Simulation summary

- VSe2 (space group P63/mmc): r²SCAN+rVV10 ω_max(Γ) without LO-TO splitting 350 1/cm
- Ag8MnGa7O16 (space group C2/m): r2SCAN ω_max(Γ) without LO-TO splitting 692 1/cm
- Sc4InN3 (space group P63/mmc): r2SCAN ω_max(Γ) without LO-TO splitting 587 1/cm
- NiSr₂LiN₂ (space group P4₂/mnm, No. 136): r2SCAN ω_max(Γ) without LO-TO splitting 634 1/cm